iron indium antimonide (Fe6InSb) (space group P4/mmm, tetragonal), +3.6% (001) biaxial strain, out-of-plane dimension fixed by DFT (r2SCAN) => N(E) within ~0.2 eV of EF 0.457 states/eV per atom, spin polarization near EF -35.07 %, maximum site-projected spin moment 2.929 μ_B, orbital moment of the most magnetic element 0.061 μ_B, E_strained − E_unstrained 29.57 meV per atom, direction-averaged in-plane stress σip (positive for tension) 8.486 GPa
B2 W0.5Mo0.5, +2% (001) biaxial strain, out-of-plane dimension fixed by DFT (r2SCAN) (remark: without LO-TO splitting) => highest-frequency Γ mode without LO–TO splitting 172 1/cm
GdCdAsO (space group P4/nmm, tetragonal) by r2SCANh => total magnetic moment per atom 1.75 μB/atom
YGaH4F2 (space group I4/mmm, tetragonal) by DFT (PBEsol) => calculated electronic band gap 1.87 eV
Pd8Ge2Bi (space group C2/m, monoclinic) by SevenNet-0 (machine-learned potential) => ΔHf -0.41 eV per atom
ordered Sr2.5Ca0.5Li2 (space group P4/mmm, tetragonal) by PET-OMat-S (machine-learned potential) => VRH shear modulus G 6.20 GPa, Young's modulus E in the Hill approximation 15.95 GPa, elastic constant C11 19.48 GPa, elastic constant C12 7.69 GPa, elastic constant C13 10.33 GPa, elastic constant C33 15.93 GPa
Mg2CdCu4O7 (space group R3m) by DFT (r2SCAN) => atomic volume 12.0 Å³/atom
cobalt(II) niobate (CoNb2O6) (space group P42/mnm, tetragonal) by r2SCAN+rVV10 => ΔHf -2.57 eV per atom